DFT results

| crystal | space group | system | method | remark | result |
|---|---|---|---|---|---|
| SrCa2Au3 | P4/mmm | - | MS-B86bl | doubtful: it includes the strain energy of another functional's geometry | formation energy -0.71 eV per atom |
| Ni3Si | Pm-3m | Pb substituting for Si, 1 in 8 | PET-OMAD-S (machine-learned potential) | - | substitution energy 3.18 eV |
| CdAs4 | P21/c | - | DFT-r2SCAN | - | theoretical band gap 0.00 eV |
| Y3RhSi3 | P-1 | Ag incorporated on the Rh sublattice (Ag(Rh)), 1 of 4 replaced | optB88-vdW | - | density of states within about 0.4 eV of the Fermi level 0.589 states/eV per atom |